Simulation summary

## Nb2SnC MAX phase [P63/mmc]
DFT-r2SCAN results
heat of formation: -0.5 eV per atom

## TiP₃O₉ [Cc]
DFT-r2SCAN results
ρ: 2.87 g/cc
formation energy with respect to competing phases: 22 meV/atom
cohesive energy E_c: 5.61 eV per atom

## Ti₉SnO₂₀ [C2/m]
r2SCAN with independent particles and HSE06's gap, where absorption reaches 1 per μm results
remark: by direct transitions alone, 0.55 eV above the indirect gap
photon energy at α = 1 × 10⁴ cm⁻¹: 4.07 eV

## Ir₃Se₈ [R3̄]
phonons alone in r2SCAN, at 300 K results
r2SCAN electron mean free path at 300 K: 3.8 nm

## monoclinic Sm₂O₃
DFT-r2SCAN results
ρ: 7.74 g/cc
formation energy with respect to competing phases: 14 meV/atom
experimental value: density = 7.43 g/cm³ (monoclinic)

## Ga₂TeS₂ [I4₁md], (110) slab
DFT-r2SCAN results
VBM depth below vacuum: 5.7 eV

## Sc₃MgAu₄ [R3̄m]
Eliashberg theory (on r2SCAN's linear response, with PBEsol's spin-orbit correction) results
λ_ep⟨(ħω)²⟩ in r²SCAN, including any correction for spin–orbit coupling: 72 meV²
ω_log (r2SCAN, with any SOC correction): 6.4 meV

## T2-Nb₅SiB₂
DFT-r2SCAN results
cell volume per atom: 14 Å^3/atom

## ZrSnSe4 [Imm2]
Boltzmann equation in r2SCAN+rVV10 results
fraction of the phonon thermal conductivity carried by interband tunneling at 300 K (r2SCAN BTE): 3.00 %
lattice thermal conductivity along the least conductive direction at 300 K (dispersion-corrected r2SCAN): 0.86 W/m·K
r2SCAN+vdW average phonon linewidth-to-frequency ratio at 300 K: 3.2 %

## HfTi₄Bi₄ [I4/m]
DFT-PBEsol results
magnetic moment per atom: 0.0 μ_B/atom

## jeppeite (K₂Ti₆O₁₃)
r2SCANh results
theoretical smallest direct gap: 4.28 eV
ρ: 3.60 g/cc
formation energy with respect to competing phases: -21 meV/atom
experimental value: band gap = 3.5 eV (powder), density = 3.3 g/cm³ (single crystal, whisker)

## InSbSe [Pm], (101) surface
r2SCAN+rVV10 results
remark: may be polar
γ_surf: 0.4 J/m²

## HgCrO4 [Cmcm], (112) surface, no spin
DFT-r2SCAN results
VBM depth below vacuum: 7.5 eV

## AgIn3As2S2 [P-4m2], gap: HSE06, wavelength: 589, thickness: 500
r2SCAN+rVV10 with independent particles and HSE06's gap, at long wavelengths results
static refractive index in the independent-particle approximation: 3.023
IPA birefringence Δn(0) in the static limit: 0.062

## anduoite (RuAs₂), (110) slab
DFT-r2SCAN results
γ_surf: 1.6 J/m²

## HfHg₆ [P4/mmm], (110) slab
DFT-r2SCAN results
γ_surf: 0.6 J/m²

## TaW₂ [I4/mmm]
DFT-r2SCAN results
ρ: 18.43 g/cc
formation energy with respect to competing phases: -8 meV/atom
cohesive energy E_c: 8.08 eV per atom
N(E_F): 0.38 per eV per atom

## Ag₂B₂TeS₃ [C2], (111̄) slab
DFT-r2SCAN results
γ_surf: 0.2 J/m²

## calcium ferrite-type SrIn₂O₄
DFT-r2SCAN results
optical dielectric constant calculated with r2SCAN: 4.18

## TiNiSb [F-43m], (100) surface
DFT-r2SCAN results
workfunction: 4.0 eV

## Ta₂Fe₃Ga [P6₃/mmc], (112̄0) slab
DFT-r2SCAN results
γ_surf: 2.6 J/m²

## ZrNbO₄ [C2/m], (110) slab
DFT-r2SCAN results
γ_surf: 0.9 J/m²

## BaLa₄Cu₄FeO₁₃ [P4/m]
r2SCAN+U results
lowest phonon frequency among zone-center optical and cell-doubling modes (r2SCAN+U): -482 cm⁻¹

## SmAuGa₃ [I4mm]
DFT-r2SCAN results
ratio of the two largest principal plasma energies (smaller/larger): 1
solar absorptivity of a planar surface: 38 %
T_vis (daylight, 10 nm thick film): 15 %
localized surface plasmon resonance quality factor −ε_1/ε_2 at 300 nm: 0.54
300 nm reflectivity: 59 %
reflectance difference between polarizations at 300 nm: 3 points